Computed values

InP, Si-vacancy pair (Si_In–V_P), charge +1, spin 1/2, about Cs symmetry, nucleus: P with 4 In at 2.55 to 2.57 Å, 6.27 Å from the atom with the most spin by DD-PBE0 on HSE06 geometries → net spin on the atom (in its Voronoi cell) 0.019 electrons
baddeleyite (ZrO2), Hf-Ti pair (Hf_Zr–Ti_Zr), charge -2, spin 1, about C1 symmetry, nucleus: Hf with 7 O at 2.08 to 2.27 Å, part of the defect, 3.4 Å from the atom with the most spin by r²SCAN on HSE06 geometries → net spin on the atom (in its Voronoi cell) 0.012 electrons